Relaxed structures from a DFT study of the reaction O-H* + O-Cu(acac)* → (O)2Cu* + Hacac (later ligand exchange; following O-H* + Cu(acac)2 → O-Cu(acac)* + Hacac; the grafted Cu is bonded to one O and one OH of the surface) on amorphous SiO2 with 4.1 OH per nm²

They can include metastable forms and reference structures, such as a clean host or a free molecule. Learned potentials proposed many of the starting structures, and made any amorphous part.

A slab (C5CuH18O62Si29, net moment 1 μB), relaxed in r2SCAN+rVV10 with the first 34 atoms held:
115
Lattice="12.0481 0 0 -0.1842 12.0409 0 0 0 27.5" pbc="T T F"
H 6.495 8.504 6
H 1.397 2.37 6.221
H 5.891 4.253 6.189
H 11.44 11.547 6.235
O 0.269 11.591 6.618
O 0.771 2.226 6.933
O 8.161 3.645 7.092
H 10.633 4.226 7.212
Si 6.606 3.958 7.436
Si 6.571 8.685 7.449
Si 0.771 0.764 7.654
O 7.192 10.182 7.743
H 2.94 4.14 7.884
Si 9.444 3.98 8.027
O 5.941 2.668 8.148
O 7.549 7.546 8.092
O 5.076 8.57 8.086
O 2.237 0.405 8.21
O 6.488 5.182 8.481
O 9.145 0.083 8.704
O 11.695 0.874 8.784
O 9.067 5.368 8.81
O 3.884 10.753 8.875
O 9.703 2.679 8.951
Si 7.654 6.183 8.968
Si 7.948 10.878 9
Si 3.326 0.06 9.347
Si 10.2 1.178 9.301
Si 4.285 9.267 9.312
O 8.806 9.659 9.647
O 2.968 8.441 9.835
O 6.863 11.426 10.101
O 5.329 9.28 10.562
O 2.308 11.819 10.685
Si 3.017 4.298 9.33
O 3.01 5.894 9.464
O 4.468 1.166 9.66
Si 5.365 2.515 9.666
O 4.386 3.749 9.987
O 1.809 3.595 10.156
O 7.34 6.408 10.546
Si 2.847 7.022 10.577
O 6.539 2.624 10.789
O 10.366 1.101 10.901
Si 9.194 9.479 11.218
O 1.408 6.78 11.292
O 10.68 10.006 11.5
O 11.738 3.287 11.557
O 4.13 7.033 11.583
Si 1.305 3.315 11.671
O 9.01 7.965 11.721
Si 7.11 11.5 11.706
O 9.052 3.191 11.759
Si 10.459 2.371 11.911
Si 4.963 8.403 11.911
O 7.984 0.869 12.015
Si 7.619 2.439 11.987
Si 7.665 7.086 11.973
Si 2.013 0.284 12.139
O 8.172 10.362 12.102
O 1.955 1.917 12.216
O 0.341 11.783 12.375
O 6.409 7.997 12.478
O 1.716 4.568 12.652
O 5.865 11.362 12.73
Si 1.192 6.113 12.762
Si 11.429 10.575 12.812
O 3.979 9.266 12.854
O 7.952 6.091 13.215
O 2.775 11.638 13.267
O 10.722 1.837 13.404
O 11.729 6.113 13.375
O 0.226 9.311 13.361
O 7.129 2.775 13.485
O 1.97 7.181 13.723
O 10.38 11.227 13.883
Si 3.381 10.291 13.954
Si 1.172 8.461 14.37
Si 5.947 11.354 14.384
Si 10.304 0.696 14.469
H 2.689 2.224 14.709
H 8.054 10.682 14.7
O 8.744 0.941 14.791
Si 8.193 6.581 14.764
O 6.217 0.805 14.946
Si 7.406 1.907 14.871
Si 11.246 6.549 14.879
O 9.736 7.086 14.855
O 2.286 9.513 14.875
O 7.157 10.38 14.885
O 4.582 10.704 14.935
H 7.189 8.632 15.06
O 7.178 7.686 15.291
O 0.159 7.763 15.434
H 1.439 3.187 15.538
C 2.414 2.715 15.643
H 8.348 4.437 15.663
O 11.233 0.787 15.792
O 11.398 5.219 15.808
O 7.968 5.331 15.797
O 4.669 3.231 16.008
C 3.483 3.701 16.011
O 7.496 2.904 16.088
Cu 6.212 4.286 16.279
C 3.136 5.014 16.343
H 2.09 5.286 16.307
H 11.117 1.546 16.366
H 2.366 1.936 16.408
H 4.077 8.095 16.514
H 11.111 5.293 16.721
C 4.057 5.985 16.747
O 5.319 5.813 16.813
C 3.592 7.35 17.149
H 2.511 7.455 17.085
H 3.918 7.551 18.172

A slab (C5CuH18O62Si29, net moment 1 μB), relaxed in r2SCAN+rVV10 with the first 34 atoms held:
115
Lattice="12.0481 0 0 -0.1842 12.0409 0 0 0 27.5" pbc="T T F"
H 6.495 8.504 6
H 1.397 2.37 6.221
H 5.891 4.253 6.189
H 11.44 11.547 6.235
O 0.269 11.591 6.618
O 0.771 2.226 6.933
O 8.161 3.645 7.092
H 10.633 4.226 7.212
Si 6.606 3.958 7.436
Si 6.571 8.685 7.449
Si 0.771 0.764 7.654
O 7.192 10.182 7.743
H 2.94 4.14 7.884
Si 9.444 3.98 8.027
O 5.941 2.668 8.148
O 7.549 7.546 8.092
O 5.076 8.57 8.086
O 2.237 0.405 8.21
O 6.488 5.182 8.481
O 9.145 0.083 8.704
O 11.695 0.874 8.784
O 9.067 5.368 8.81
O 3.884 10.753 8.875
O 9.703 2.679 8.951
Si 7.654 6.183 8.968
Si 7.948 10.878 9
Si 3.326 0.06 9.347
Si 10.2 1.178 9.301
Si 4.285 9.267 9.312
O 8.806 9.659 9.647
O 2.968 8.441 9.835
O 6.863 11.426 10.101
O 5.329 9.28 10.562
O 2.308 11.819 10.685
Si 3.022 4.298 9.327
O 3.025 5.895 9.451
O 4.468 1.165 9.66
Si 5.366 2.514 9.666
O 4.388 3.748 9.989
O 1.813 3.598 10.152
O 7.341 6.41 10.546
Si 2.853 7.018 10.568
O 6.539 2.621 10.789
O 10.364 1.102 10.902
Si 9.188 9.48 11.221
O 1.409 6.769 11.267
O 11.737 3.29 11.543
O 10.668 10.016 11.516
O 4.131 7.029 11.578
Si 1.305 3.316 11.665
O 9.006 7.966 11.726
Si 7.103 11.502 11.705
O 9.047 3.193 11.756
Si 10.456 2.38 11.901
Si 4.961 8.401 11.909
O 7.983 0.868 12.016
Si 7.615 2.438 11.989
Si 7.663 7.083 11.978
Si 2.009 0.281 12.139
O 8.161 10.361 12.104
O 1.95 1.916 12.214
O 0.333 11.788 12.377
O 6.406 7.995 12.48
O 1.705 4.567 12.65
Si 1.18 6.115 12.74
O 5.851 11.366 12.721
O 3.972 9.261 12.849
Si 11.416 10.589 12.827
O 7.946 6.084 13.215
O 11.711 6.128 13.33
O 2.762 11.626 13.269
O 10.722 1.87 13.406
O 0.2 9.325 13.393
O 7.125 2.775 13.486
O 1.956 7.185 13.7
O 10.371 11.26 13.897
Si 3.37 10.278 13.954
Si 1.156 8.449 14.373
Si 5.933 11.351 14.375
Si 10.289 0.739 14.47
H 8.042 10.67 14.62
H 2.538 2.247 14.723
O 8.724 0.937 14.788
Si 8.187 6.551 14.775
O 6.198 0.801 14.938
Si 7.384 1.906 14.876
Si 11.273 6.494 14.878
O 9.748 6.975 14.885
O 2.277 9.498 14.875
O 7.154 10.384 14.863
O 4.574 10.695 14.931
H 7.208 8.632 15.037
O 7.209 7.694 15.291
O 0.155 7.728 15.432
H 11.348 4.337 15.53
H 8.287 4.42 15.731
O 11.223 1.023 15.765
C 2.4 2.563 15.76
O 11.543 5.221 15.847
O 7.884 5.313 15.795
H 1.388 2.937 15.893
O 4.641 3.169 16.035
O 7.462 2.895 16.097
C 3.438 3.593 16.09
Cu 6.15 4.271 16.256
H 2.551 1.681 16.384
C 3.053 4.893 16.427
H 1.996 5.118 16.459
H 3.911 8.023 16.549
H 10.973 0.643 16.609
O 5.224 5.796 16.747
C 3.953 5.909 16.758
H 2.366 7.327 17.119
C 3.451 7.256 17.175
H 3.773 7.452 18.2

A slab (C5CuH18O62Si29, net moment 1 μB), relaxed in r2SCAN+rVV10 with the first 34 atoms held:
115
Lattice="12.0481 0 0 -0.1842 12.0409 0 0 0 27.5" pbc="T T F"
H 6.495 8.504 6
H 1.397 2.37 6.221
H 5.891 4.253 6.189
H 11.44 11.547 6.235
O 0.269 11.591 6.618
O 0.771 2.226 6.933
O 8.161 3.645 7.092
H 10.633 4.226 7.212
Si 6.606 3.958 7.436
Si 6.571 8.685 7.449
Si 0.771 0.764 7.654
O 7.192 10.182 7.743
H 2.94 4.14 7.884
Si 9.444 3.98 8.027
O 5.941 2.668 8.148
O 7.549 7.546 8.092
O 5.076 8.57 8.086
O 2.237 0.405 8.21
O 6.488 5.182 8.481
O 9.145 0.083 8.704
O 11.695 0.874 8.784
O 9.067 5.368 8.81
O 3.884 10.753 8.875
O 9.703 2.679 8.951
Si 7.654 6.183 8.968
Si 7.948 10.878 9
Si 3.326 0.06 9.347
Si 10.2 1.178 9.301
Si 4.285 9.267 9.312
O 8.806 9.659 9.647
O 2.968 8.441 9.835
O 6.863 11.426 10.101
O 5.329 9.28 10.562
O 2.308 11.819 10.685
Si 3.011 4.296 9.331
O 3.006 5.891 9.469
O 4.472 1.166 9.664
Si 5.367 2.519 9.671
O 4.38 3.748 9.987
O 1.804 3.588 10.155
O 7.329 6.43 10.534
Si 2.847 7.022 10.581
O 6.529 2.647 10.81
O 10.371 1.1 10.899
Si 9.197 9.486 11.215
O 1.409 6.78 11.297
O 10.688 10.003 11.48
O 11.742 3.274 11.58
O 4.131 7.038 11.587
Si 1.31 3.307 11.674
O 9.013 7.974 11.722
Si 7.114 11.508 11.707
O 9.06 3.192 11.777
Si 10.46 2.358 11.921
Si 4.968 8.404 11.913
O 7.998 0.878 11.966
Si 7.624 2.442 11.996
Si 7.671 7.092 11.961
Si 2.013 0.282 12.138
O 8.177 10.37 12.107
O 1.968 1.914 12.222
O 0.335 11.79 12.351
O 6.414 7.997 12.488
O 1.723 4.56 12.65
Si 1.185 6.1 12.762
Si 11.462 10.553 12.784
O 5.883 11.399 12.758
O 3.999 9.269 12.871
O 7.966 6.058 13.153
O 0.285 9.293 13.296
O 2.752 11.617 13.27
O 10.715 1.8 13.409
O 11.719 6.109 13.362
O 7.156 2.721 13.517
O 1.973 7.149 13.735
O 10.436 11.169 13.895
Si 3.365 10.279 13.966
Si 10.3 0.64 14.449
H 3.377 2.756 14.43
Si 1.169 8.435 14.353
Si 5.931 11.347 14.413
O 8.71 0.746 14.686
Si 8.177 6.387 14.745
H 7.989 10.549 14.657
Si 7.47 1.826 14.865
Si 11.263 6.485 14.902
O 9.71 6.879 14.915
O 2.279 9.483 14.884
O 7.089 10.295 14.893
O 6.229 0.786 15.028
H 7.054 8.492 15.049
O 4.546 10.735 14.951
O 7.147 7.55 15.292
O 0.112 7.77 15.394
C 3.183 2.886 15.497
H 2.113 2.823 15.682
O 5.011 4.328 15.718
O 7.687 5.207 15.684
O 11.167 0.945 15.782
C 3.76 4.199 15.934
O 11.591 5.27 15.922
H 3.703 2.075 16.012
H 7.723 3.723 15.989
H 10.951 4.56 16.024
Cu 5.946 5.925 16.048
O 7.766 2.728 16.132
C 2.944 5.161 16.54
H 10.898 0.546 16.61
H 1.903 4.917 16.695
O 4.559 6.891 16.772
C 3.382 6.419 16.956
H 2.52 8.338 17.291
H 1.425 6.977 17.668
C 2.453 7.329 17.699
H 2.785 7.382 18.739

A slab (C5CuH18O62Si29, net moment 1 μB), relaxed in r2SCAN+rVV10 with the first 34 atoms held:
115
Lattice="12.0481 0 0 -0.1842 12.0409 0 0 0 27.5" pbc="T T F"
H 6.495 8.504 6
H 1.397 2.37 6.221
H 5.891 4.253 6.189
H 11.44 11.547 6.236
O 0.269 11.59 6.618
O 0.771 2.226 6.933
O 8.161 3.645 7.092
H 10.634 4.226 7.212
Si 6.606 3.958 7.436
Si 6.571 8.685 7.449
Si 0.771 0.764 7.654
O 7.192 10.182 7.744
H 2.94 4.14 7.884
Si 9.444 3.98 8.027
O 5.941 2.668 8.148
O 7.549 7.546 8.092
O 5.076 8.57 8.086
O 2.237 0.405 8.21
O 6.488 5.182 8.481
O 9.145 0.083 8.704
O 11.695 0.874 8.784
O 9.067 5.368 8.81
O 3.884 10.753 8.875
O 9.703 2.679 8.951
Si 7.654 6.183 8.968
Si 7.948 10.878 9
Si 3.326 0.06 9.346
Si 10.2 1.178 9.301
Si 4.285 9.267 9.312
O 8.806 9.659 9.647
O 2.968 8.441 9.835
O 6.863 11.426 10.101
O 5.329 9.28 10.562
O 2.308 11.819 10.685
Si 3.006 4.289 9.329
O 3.01 5.887 9.45
O 4.475 1.165 9.664
Si 5.368 2.52 9.676
O 4.374 3.744 9.988
O 1.796 3.588 10.158
O 7.323 6.43 10.534
Si 2.858 7.015 10.562
O 6.516 2.665 10.834
O 10.34 1.08 10.901
Si 9.202 9.487 11.215
O 1.413 6.778 11.264
O 10.698 9.983 11.484
O 11.727 3.236 11.579
O 4.14 7.022 11.569
Si 1.293 3.288 11.671
O 9.003 7.975 11.723
Si 7.101 11.491 11.71
O 9.05 3.173 11.799
Si 10.444 2.326 11.938
Si 4.954 8.403 11.908
O 7.935 0.877 12.005
Si 7.603 2.446 12.029
Si 7.652 7.109 11.954
Si 2.013 0.27 12.142
O 8.197 10.384 12.102
O 1.962 1.904 12.226
O 0.338 11.769 12.341
O 6.403 8.012 12.485
O 1.68 4.553 12.647
Si 1.165 6.102 12.717
O 5.864 11.317 12.742
O 3.951 9.243 12.848
Si 11.472 10.532 12.789
O 7.934 6.079 13.162
O 11.685 6.143 13.28
O 0.287 9.263 13.296
O 2.742 11.597 13.279
O 10.705 1.764 13.423
O 7.173 2.749 13.569
O 1.958 7.111 13.726
O 10.472 11.146 13.917
Si 3.347 10.249 13.964
Si 1.163 8.403 14.357
Si 5.918 11.305 14.397
Si 10.299 0.601 14.48
O 8.697 0.711 14.657
Si 8.158 6.481 14.731
Si 11.243 6.458 14.834
H 7.993 10.679 14.822
Si 7.46 1.774 14.899
O 9.708 6.887 14.937
O 2.272 9.447 14.89
O 7.106 10.313 14.919
O 4.545 10.673 14.94
O 6.188 0.763 14.959
H 7.311 4.429 15.095
H 7.182 8.543 15.098
O 7.179 7.592 15.314
O 0.108 7.711 15.386
H 0.16 4.575 15.609
O 7.84 5.099 15.557
O 11.428 5.119 15.735
O 11.073 0.8 15.875
O 7.657 2.631 16.192
H 10.67 1.425 16.512
Cu 8.807 3.92 16.881
O 10.115 2.731 17.608
O 9.379 5.434 17.814
H 0.425 1.607 17.988
H 11.181 7.408 18.308
C 11.018 3.093 18.449
C 10.375 5.479 18.6
C 11.961 2.005 18.867
C 11.165 4.377 18.962
C 10.715 6.842 19.12
H 11.389 1.18 19.296
H 9.803 7.368 19.397
H 0.648 2.355 19.587
H 11.973 4.548 19.658
H 11.404 6.804 19.961

A slab (C5CuH18O62Si29, net moment 1 μB), relaxed in r2SCAN+rVV10 with the first 34 atoms held:
115
Lattice="12.0481 0 0 -0.1842 12.0409 0 0 0 27.5" pbc="T T F"
H 6.495 8.504 6
H 1.397 2.37 6.221
H 5.891 4.253 6.189
H 11.44 11.547 6.236
O 0.269 11.59 6.618
O 0.771 2.226 6.933
O 8.161 3.645 7.092
H 10.634 4.226 7.212
Si 6.606 3.958 7.436
Si 6.571 8.685 7.449
Si 0.771 0.764 7.654
O 7.192 10.182 7.744
H 2.94 4.14 7.884
Si 9.444 3.98 8.027
O 5.941 2.668 8.148
O 7.549 7.546 8.092
O 5.076 8.57 8.086
O 2.237 0.405 8.21
O 6.488 5.182 8.481
O 9.145 0.083 8.704
O 11.695 0.874 8.784
O 9.067 5.368 8.81
O 3.884 10.753 8.875
O 9.703 2.679 8.951
Si 7.654 6.183 8.968
Si 7.948 10.878 9
Si 3.326 0.06 9.346
Si 10.2 1.178 9.301
Si 4.285 9.267 9.312
O 8.806 9.659 9.647
O 2.968 8.441 9.835
O 6.863 11.426 10.101
O 5.329 9.28 10.562
O 2.308 11.819 10.685
Si 3.005 4.289 9.329
O 3.01 5.887 9.45
O 4.475 1.165 9.664
Si 5.368 2.52 9.676
O 4.373 3.744 9.987
O 1.795 3.589 10.158
O 7.322 6.43 10.533
Si 2.857 7.015 10.563
O 6.516 2.665 10.833
O 10.34 1.08 10.902
Si 9.203 9.488 11.214
O 1.413 6.777 11.265
O 10.698 9.984 11.484
O 11.727 3.237 11.579
O 4.14 7.023 11.569
Si 1.294 3.288 11.671
O 9.003 7.976 11.723
Si 7.102 11.491 11.71
O 9.049 3.173 11.799
Si 10.444 2.326 11.938
Si 4.954 8.403 11.908
O 7.934 0.877 12.005
Si 7.603 2.447 12.029
Si 7.652 7.109 11.954
Si 2.013 0.27 12.142
O 8.198 10.385 12.103
O 1.961 1.904 12.226
O 0.338 11.769 12.342
O 6.403 8.013 12.485
O 1.68 4.552 12.648
Si 1.166 6.102 12.718
O 5.864 11.316 12.741
O 3.95 9.243 12.848
Si 11.471 10.533 12.79
O 7.934 6.08 13.161
O 11.686 6.14 13.282
O 0.286 9.263 13.298
O 2.742 11.598 13.279
O 10.704 1.765 13.423
O 7.174 2.751 13.568
O 1.958 7.111 13.727
O 10.472 11.147 13.918
Si 3.346 10.249 13.964
Si 1.163 8.403 14.358
Si 5.918 11.304 14.397
Si 10.299 0.602 14.48
O 8.697 0.712 14.658
Si 8.158 6.484 14.73
Si 11.24 6.459 14.835
H 7.993 10.679 14.823
Si 7.459 1.774 14.899
O 9.706 6.895 14.935
O 2.271 9.447 14.89
O 7.106 10.313 14.92
O 4.545 10.673 14.94
O 6.188 0.763 14.958
H 7.316 4.431 15.087
H 7.179 8.542 15.101
O 7.176 7.591 15.315
O 0.108 7.711 15.387
H 0.133 4.557 15.592
O 7.843 5.098 15.553
O 11.419 5.121 15.738
O 11.073 0.803 15.875
O 7.652 2.632 16.191
H 10.67 1.426 16.512
Cu 8.804 3.919 16.88
O 10.106 2.726 17.609
O 9.374 5.431 17.817
H 0.453 1.641 18.01
H 11.204 7.387 18.331
C 11.001 3.083 18.461
C 10.364 5.471 18.612
C 11.941 1.993 18.879
C 11.146 4.366 18.979
C 10.707 6.832 19.133
H 11.364 1.142 19.246
H 9.795 7.374 19.382
H 0.588 2.324 19.645
H 11.948 4.533 19.683
H 11.372 6.79 19.992

A slab (CuH10O60Si29, net moment 1 μB), relaxed in r2SCAN+rVV10 with the first 34 atoms held:
100
Lattice="12.0481 0 0 -0.1842 12.0409 0 0 0 27.5" pbc="T T F"
H 6.495 8.504 6
H 1.397 2.37 6.221
H 5.891 4.253 6.189
H 11.44 11.547 6.236
O 0.269 11.59 6.618
O 0.771 2.226 6.933
O 8.161 3.645 7.092
H 10.634 4.226 7.212
Si 6.606 3.958 7.436
Si 6.571 8.685 7.449
Si 0.771 0.764 7.654
O 7.192 10.182 7.744
H 2.94 4.14 7.884
Si 9.444 3.98 8.027
O 5.941 2.668 8.148
O 7.549 7.546 8.092
O 5.076 8.57 8.086
O 2.237 0.405 8.21
O 6.488 5.182 8.481
O 9.145 0.083 8.704
O 11.695 0.874 8.784
O 9.067 5.368 8.81
O 3.884 10.753 8.875
O 9.703 2.679 8.951
Si 7.654 6.183 8.968
Si 7.948 10.878 9
Si 3.326 0.06 9.346
Si 10.2 1.178 9.301
Si 4.285 9.267 9.312
O 8.806 9.659 9.647
O 2.968 8.441 9.835
O 6.863 11.426 10.101
O 5.329 9.28 10.562
O 2.308 11.819 10.685
Si 3.014 4.292 9.33
O 3.013 5.887 9.475
O 4.473 1.166 9.665
Si 5.366 2.52 9.668
O 4.385 3.75 9.987
O 1.816 3.559 10.145
O 7.313 6.396 10.539
Si 2.842 7.023 10.58
O 6.537 2.663 10.796
O 10.387 1.097 10.896
Si 9.181 9.476 11.223
O 1.399 6.781 11.277
O 10.679 9.947 11.53
O 11.744 3.283 11.556
O 4.115 7.054 11.599
Si 1.311 3.294 11.664
O 8.983 7.957 11.703
Si 7.118 11.526 11.713
O 9.079 3.205 11.768
O 8.027 0.893 11.911
Si 10.474 2.361 11.905
Si 4.954 8.418 11.919
Si 7.642 2.449 11.964
Si 7.638 7.091 11.951
Si 1.994 0.257 12.136
O 8.165 10.371 12.11
O 1.925 1.888 12.23
O 0.333 11.719 12.329
O 6.404 8.011 12.472
O 1.723 4.553 12.624
Si 1.174 6.09 12.737
Si 11.48 10.487 12.82
O 5.907 11.492 12.799
O 4.032 9.299 12.9
O 7.906 6.104 13.207
O 11.704 6.112 13.305
O 2.711 11.595 13.286
O 10.738 1.795 13.394
O 0.272 9.23 13.38
O 7.181 2.726 13.489
O 1.995 7.106 13.716
O 10.513 11.155 13.95
Si 3.358 10.28 13.997
Si 10.324 0.624 14.434
Si 1.185 8.349 14.407
Si 5.919 11.457 14.46
O 8.723 0.686 14.582
Si 8.196 6.702 14.703
Si 7.586 1.856 14.838
Si 11.165 6.442 14.838
O 9.723 7.203 14.75
O 2.301 9.426 14.904
H 7.958 10.745 14.902
O 7.059 10.403 14.971
O 4.519 10.841 14.96
O 6.288 0.895 15.099
H 7.084 8.69 15.083
O 7.127 7.73 15.266
O 0.166 7.584 15.428
O 10.982 5.079 15.66
Cu 9.488 4.054 15.789
H 7.293 4.88 15.805
O 8.102 5.409 15.751
O 10.959 0.984 15.88
H 11.905 1.09 15.983
O 8.11 2.837 15.97

A slab (CuH10O60Si29, net moment 1 μB), relaxed in r2SCAN+rVV10 with the first 34 atoms held:
100
Lattice="12.0481 0 0 -0.1842 12.0409 0 0 0 27.5" pbc="T T F"
H 6.495 8.504 6
H 1.397 2.37 6.221
H 5.891 4.253 6.189
H 11.44 11.547 6.236
O 0.269 11.59 6.618
O 0.771 2.226 6.933
O 8.161 3.645 7.092
H 10.634 4.226 7.212
Si 6.606 3.958 7.436
Si 6.571 8.685 7.449
Si 0.771 0.764 7.654
O 7.192 10.182 7.744
H 2.94 4.14 7.884
Si 9.444 3.98 8.027
O 5.941 2.668 8.148
O 7.549 7.546 8.092
O 5.076 8.57 8.086
O 2.237 0.405 8.21
O 6.488 5.182 8.481
O 9.145 0.083 8.704
O 11.695 0.874 8.784
O 9.067 5.368 8.81
O 3.884 10.753 8.875
O 9.703 2.679 8.951
Si 7.654 6.183 8.968
Si 7.948 10.878 9
Si 3.326 0.06 9.346
Si 10.2 1.178 9.301
Si 4.285 9.267 9.312
O 8.806 9.659 9.647
O 2.968 8.441 9.835
O 6.863 11.426 10.101
O 5.329 9.28 10.562
O 2.308 11.819 10.685
Si 3.01 4.292 9.331
O 3.011 5.887 9.477
O 4.474 1.165 9.665
Si 5.364 2.521 9.667
O 4.381 3.75 9.986
O 1.811 3.561 10.145
O 7.313 6.398 10.538
Si 2.843 7.024 10.582
O 6.533 2.671 10.798
O 10.388 1.1 10.896
Si 9.186 9.476 11.221
O 1.402 6.785 11.283
O 10.687 9.939 11.522
O 11.743 3.285 11.562
O 4.118 7.054 11.599
Si 1.31 3.294 11.666
O 8.983 7.959 11.703
Si 7.123 11.529 11.711
O 9.078 3.211 11.768
O 8.03 0.898 11.897
Si 10.472 2.364 11.907
Si 7.639 7.092 11.949
Si 4.957 8.419 11.92
Si 7.642 2.453 11.961
Si 1.995 0.258 12.138
O 8.174 10.377 12.11
O 1.929 1.889 12.225
O 0.331 11.721 12.328
O 6.407 8.013 12.474
O 1.724 4.552 12.625
Si 1.177 6.088 12.74
Si 11.49 10.479 12.812
O 5.915 11.497 12.8
O 4.039 9.3 12.903
O 7.907 6.1 13.201
O 11.706 6.118 13.306
O 2.716 11.591 13.281
O 10.728 1.797 13.398
O 0.292 9.226 13.365
O 7.186 2.716 13.492
O 2.001 7.097 13.724
O 10.508 11.13 13.941
Si 3.362 10.282 13.998
Si 10.331 0.607 14.413
Si 1.195 8.349 14.404
O 8.723 0.651 14.549
Si 5.925 11.449 14.46
Si 8.197 6.687 14.7
O 9.719 7.204 14.75
Si 7.604 1.834 14.829
Si 11.167 6.452 14.838
H 7.961 10.674 14.786
O 2.311 9.42 14.905
O 7.059 10.378 14.956
O 4.523 10.843 14.963
O 6.306 0.881 15.111
H 7.06 8.657 15.081
O 7.12 7.701 15.278
O 0.163 7.601 15.424
O 10.989 5.096 15.67
O 8.112 5.381 15.734
O 11.09 1.013 15.785
Cu 9.514 4.046 15.776
H 7.303 4.852 15.782
O 8.161 2.8 15.96
H 10.986 0.463 16.563

A slab (CuH10O60Si29, net moment 1 μB), relaxed in r2SCAN+rVV10 with the first 34 atoms held:
100
Lattice="12.0481 0 0 -0.1842 12.0409 0 0 0 27.5" pbc="T T F"
H 6.495 8.504 6
H 1.397 2.37 6.221
H 5.891 4.253 6.189
H 11.44 11.547 6.236
O 0.269 11.59 6.618
O 0.771 2.226 6.933
O 8.161 3.645 7.092
H 10.634 4.226 7.212
Si 6.606 3.958 7.436
Si 6.571 8.685 7.449
Si 0.771 0.764 7.654
O 7.192 10.182 7.744
H 2.94 4.14 7.884
Si 9.444 3.98 8.027
O 5.941 2.668 8.148
O 7.549 7.546 8.092
O 5.076 8.57 8.086
O 2.237 0.405 8.21
O 6.488 5.182 8.481
O 9.145 0.083 8.704
O 11.695 0.874 8.784
O 9.067 5.368 8.81
O 3.884 10.753 8.875
O 9.703 2.679 8.951
Si 7.654 6.183 8.968
Si 7.948 10.878 9
Si 3.326 0.06 9.346
Si 10.2 1.178 9.301
Si 4.285 9.267 9.312
O 8.806 9.659 9.647
O 2.968 8.441 9.835
O 6.863 11.426 10.101
O 5.329 9.28 10.562
O 2.308 11.819 10.685
Si 3.011 4.292 9.33
O 3.012 5.887 9.477
O 4.474 1.165 9.665
Si 5.364 2.521 9.668
O 4.382 3.75 9.986
O 1.812 3.562 10.145
O 7.313 6.398 10.538
Si 2.843 7.024 10.581
O 6.533 2.67 10.798
O 10.388 1.1 10.896
Si 9.185 9.476 11.221
O 1.402 6.787 11.284
O 10.686 9.939 11.521
O 11.743 3.286 11.561
O 4.116 7.055 11.6
Si 1.311 3.294 11.666
O 8.983 7.958 11.704
Si 7.122 11.529 11.711
O 9.078 3.21 11.767
O 8.03 0.897 11.899
Si 10.473 2.364 11.907
Si 7.639 7.091 11.95
Si 4.957 8.419 11.92
Si 7.642 2.452 11.962
Si 1.995 0.258 12.138
O 8.173 10.376 12.11
O 1.929 1.889 12.224
O 0.331 11.72 12.326
O 6.407 8.012 12.474
O 1.725 4.553 12.626
Si 1.178 6.089 12.741
Si 11.489 10.479 12.811
O 5.913 11.499 12.799
O 4.038 9.3 12.904
O 7.908 6.101 13.202
O 11.707 6.118 13.308
O 2.715 11.592 13.282
O 10.729 1.798 13.397
O 0.29 9.226 13.365
O 7.187 2.715 13.493
O 2 7.1 13.725
O 10.505 11.129 13.939
Si 3.362 10.283 13.998
Si 10.336 0.608 14.413
Si 1.193 8.35 14.404
Si 5.926 11.449 14.459
O 8.729 0.656 14.556
Si 8.197 6.688 14.701
Si 7.606 1.836 14.831
Si 11.168 6.452 14.839
O 9.72 7.203 14.751
H 7.964 10.68 14.787
O 2.311 9.422 14.905
O 7.062 10.38 14.953
O 4.524 10.844 14.962
O 6.308 0.881 15.11
H 7.065 8.662 15.079
O 7.123 7.705 15.277
O 0.165 7.599 15.426
O 10.991 5.095 15.672
O 8.11 5.383 15.737
O 11.107 1.01 15.78
Cu 9.515 4.048 15.78
H 7.307 4.844 15.775
O 8.157 2.806 15.961
H 11.052 0.434 16.544
